DFT results

[DFT (PBE)] Ti (space group P6/mmm, hexagonal): lattice constant a = 4.576 Å, lattice constant c = 2.829 Å, density = 4.648 g/cm³, mean distance to the nearest neighbour = 2.704 Å, shortest distance from Ti to its first shell of neighbours = 2.642 Å, longest distance from Ti to its first shell of neighbours = 2.997 Å [measured: a = 4.625, c = 2.813 Å (ω); Ti (P63/mmc): density 4.5 g/cm³ (wire)]
[r2SCAN meta-GGA] TiNbMo2 (space group Imm2, orthorhombic), uniaxial strain ∥ [100]: -1.6%: lattice constant a = 3.137 Å, lattice constant b = 4.490 Å, lattice constant c = 9.213 Å, density = 8.514 g/cm³, mean distance to the nearest neighbour = 2.706 Å, shortest distance from Ti to its first shell of neighbours = 2.741 Å